At the DFT-r2SCAN level, the Ba₂ZnSn(010) surface (P2₁/m) (film thickness 7.2 Å) shows an electron affinity (EA) of 2.71 eV. According to DFT-PBEsol, the HgZn₄SeTe₄(11-20) surface (R3m) (film thickness 4.3 Å) has an electron affinity (EA) of 3.30 eV.